When LiSrZnF$_{6}$ in #149 is calculated with HSE, the density of states N(E) averaged over approximately E$_{F}$ ± 0.2 eV is 0.916 states/eV per atom.

We ran PET-OMat-S (machine-learned potential) on CrSbF$_{6}$ in #148 (+4.5% shear strain between [1-100] and [0001]) and found that its min. optical phonon freq. at Γ (imag. as negative) is 33.81 cm^-1.

When NaTlAu$_{2}$Te$_{2}$ in #164 is calculated with HSE, the theoretical energy band gap is 0.00 eV.

We ran r²SCAN on rock-salt MgSe in Fm-3m (-4.5% uniaxial strain along [111]) (remark: without LO-TO splitting) and found that its top zone-centre optical mode is 197 cm^-1.

When Ca$_{2}$TaN$_{3}$ in #15 is calculated with DFT-LDA (remark: doubtful: it includes the strain energy of another functional's geometry), the E$_{form}$ is -1.63 eV atom⁻¹.

We ran HSE12s on CaSc$_{3}$ in #187 and found that its theoretical energy band gap is 0.00 eV.

We ran TPSS on FrRbAg$_{2}$Te$_{2}$ in #164 (at 4.5 GPa) and found that its theoretical minimum direct band gap is 0.812 eV.

We ran r2SCAN+rVV10 on CaWO$_{4}$ in #13 (+1.6% biaxial strain in the (100) plane) and found that its theoretical minimum direct band gap is 3.930 eV.

We ran WC on TiPt$_{2}$Ni in #123 (on the lattice of ZrPt2Ni) and found that its theoretical energy band gap is 0.00 eV.

We ran GFN1-xTB (tight binding) on In$_{6}$BAs$_{7}$ in #160 and found that its average volume per atom is 25.9 Å^3/atom.

We ran revTPSS on MoRuIrO$_{6}$ in #156 (-1% biaxial strain in the (0001) plane) and found that its magnetic moment is 0.21 Bohr magnetons per atom.

When Ag$_{3}$ScIn$_{2}$Te$_{6}$ in #5 is calculated with GGA-PBEsol, the min. optical phonon freq. at Γ (imag. as negative) is 26.11 cm^-1.